DFT results

Crystal & System & Functional & Remark & Mean polar angle of the tail axes w.r.t. the surface normal [°] \\
\hline
bare Rh(111) & ordered monolayer of the thiol C6H6S (R-SH → RS* + ½ H2, R = phenyl), 4.02 molecules per nm², 2 per cell & rev-vdW-DF2 & this kind of calculation missed its lab check; such tilts were far too large; a ring has leant over, and binds through its carbons & 44.5 \\